First-principles data

[r2SCAN+rVV10] dried a-SiO₂ with strained, exposed Si atoms and 1.4 free OH groups per nm², S atom (in C2H5S; bonded to C, and to Si of the surface; accepting an H bond from O) of reacted EtSH (split into C2H5S (on Si) and H (on O)), adsorbed at an areal density of 0.69/nm² (remark: one small patch, and a learned potential made the glass; the surface is metastable, as it has a lower form; other products may be lower): r(S-C) = 1.86 Å, adsorbate–substrate bond distance d(S–Si) = 2.14 Å, accepted H-bond length (H···acceptor, O donor) = 2.11 Å, height relative to the topmost heavy atom of the surface before adsorption = 0.5 Å